Calculated properties

Calculations on a Ga atom (with a share of the trapped electrons; neighbours O at 1.89, 1.89 and 1.94 Å; nearest metal Ga at 2.43 Å; 1.22 Å from the defect) at an O vacancy holding one H (charge -1; as H on metal; the missing O was bonded to 3 Ga; nearest metals Ga at 1.2 Å, Ga at 1.8 Å, Ga at 2.8 Å, Ga at 2.9 Å and Zn at 3.5 Å) in amorphous Ga-Zn-O with Ga:Zn = 2:1 with r2SCAN (remark: not checked against measurements; a learned potential made the glass; metals trap two of the electrons; without the cell's charged background, about 0.2 eV higher per unit of positive charge; with the core hole its sign may differ) yield an initial-state Ga 1s core-level binding energy shift relative to the Ga average in the defect-free film of -0.01 eV and a Ga 1s binding energy shift without final-state effects, relative to the same atom in the absence of the defect of -0.14 eV.
Calculations on the etch reaction ZnF2(s) + H2O(g) → ZnF(OH)(g) + HF(g) of ZnF2(s) (P42/mnm) with RPBE//r2SCAN+rVV10 (remark: only r2SCAN+rVV10 has a lab check's verdict) yield a ΔE_overall per atom removed of 1.56 eV.
With RPBE on r2SCAN+rVV10 geometries, we obtain for a wurtzite Zn0.67Mg0.33O(0001) capacitor with Mo-terminated MoN(0001) electrodes under short-circuit boundary conditions (8 cation planes thick, ordered alloy with zigzag chains of the rarer cation, NiAs-type MoN strained to fit the film, single domain) (remark: not checked against measurements; an interface reacted; carriers spilled into the film in r2SCAN+rVV10, so barriers and fields reflect a pinned band edge, not the interface) an internal electric field along the film normal (positive along the polarization) of -2.2 MV/cm.
Calculations on the transition state of the gas-phase ligand exchange Rh(C2H4)2(acac) + SiH2Cl2 → Rh(C2H4)2Cl + SiH2ClOC(CH3)(CHC(CH3)(O)) (singlet path; acac: acetylacetonate) with ωB97X-D3(BJ) yield an interatomic distance R(Rh-O) of the cleaving bond of 2.12 Å, a Rh-O Mayer bond order (breaking bond) of 0.34, an interatomic distance R(Si-Cl) of the cleaving bond of 2.29 Å, a Si-Cl Mayer bond order (breaking bond) of 0.73, a Rh···Cl separation in the nascent bond of 2.47 Å and a Mayer bond order of the forming Rh-Cl bond of 0.47.
With optB88-vdW//rev-vdW-DF2, we obtain for CH3CH2CHC* on Al/Cu-terminated θ-CuAl2(101) (remark: the same calculation in rev-vdW-DF2 missed its lab check) a ΔEf [CH4(g)/H2(g) reference] of 3.65 eV.
With rev-vdW-DF2, we obtain for an ordered monolayer of the phosphonic acid C10H6F17O3P (R-PO(OH)2 → RPO3H* + H*, R = 1H,1H,2H,2H-perfluorodecyl, H* on a surface anion) on bare rutile GeO2(110) (2.24 molecules per nm², 2 per cell) (remark: this kind of calculation missed its lab check; sensitive to the slab's thickness; protons moved, so the layer isn't quite the equation's product) a SAM thickness (uncoated surface's top atom to molecules' top atom, H atoms excluded) of 10.7 Å.
Calculations on an SnS-type monolayer of SnGeTe2 (Ge and Te above, Sn and Te below) (lowest form kept from a search in a 2×2 cell, on the polar form's lattice, space group P1) with r2SCAN+rVV10 (remark: not checked against measurements; only roughly relaxed, and may have returned to the polar or another known form) yield an energy relative to the polar phase of 20.00 meV per 4-atom cell, a magnitude of the potential step across it of 0.30 V and a geometric thickness (between the outermost planes of atomic centers) of 2.98 Å.
With HSE06, we obtain for Na on Al's site in wurtzite AlN (P63mc) (charge -1, spin 1/2, about Cs symmetry, nucleus: Al with 4 N at 1.87 to 1.88 Å, 1.88 Å from the atom with the most spin, mean of 2 alike) (remark: the isotropic part lacks core polarization) a ²⁷Al principal hyperfine constant Aii (smallest in magnitude) of -26.7 MHz, an aluminum-27 A-tensor principal value ranked second by magnitude of -29.2 MHz and a principal ²⁷Al hyperfine coupling of largest magnitude of -30.2 MHz.
Calculations on the reaction H2* → 2 H* on Si-terminated TaSi2(10-12) precovered with 15.7 H per nm² (1.53 nm² cell) with harmonic transition-state theory on r2SCAN+rVV10//rev-vdW-DF2 (remark: the same calculation in rev-vdW-DF2 missed its lab check on clean surfaces' barriers; the surface itself rearranges; the layer rearranges into a lower form than its reference; the layer has a lower arrangement that the search missed; counts from the reactant's rearranged layer; the search may have missed a lower arrangement of the layer; DFT didn't follow the whole path) yield a log10(kf/s⁻¹) at 200 °C of -0.7, a log10(kf/s⁻¹) at 300 °C of 1.0 and a log10(kf/s⁻¹) at 400 °C of 2.3.
Calculations on an initially bare α-Al2O3(1-102) slab carrying 6.6 adsorbed HBr per nm² (1.22 nm² cell) with r2SCAN+rVV10 (remark: a rebuilt layer, which a real surface needn't reach; from a provisional projection) yield a mean H-O ICOHP for added hydrogen bonded to 1 O of -8.66 eV and a mean ICOBI per H–O bond, added H with 1 O neighbors of 0.71.
With HISS, we obtain for Al_Ga with added F near the a-HfO2/a-InGaZnO4 interface (1.0 Å into the amorphous InGaZnO4 from interface 1) (remark: one site in one model; a metastable level in HSE06; the passivant doesn't stay bonded at the defect; includes a wider rearrangement of the stack; the same calculation in HSE06 missed its lab check) a 0/-1 trap level above the valence band edge of amorphous InGaZnO4 of 2.26 eV.
Calculations on the etch step *AsH2 + *AsH → *As + AsH3(g) (AsH3 forming from AsH2 and a neighbouring AsH; once the site has reacted with 3 HCl) on adsorbate-free GaAs(110) (1.35 nm² cell) with rev-vdW-DF2//r2SCAN+rVV10 (remark: not checked against measurements; a better way to the gas may need less; the product's form varies between like surfaces) yield a desorption energy E_des of the volatile product of 0.63 eV.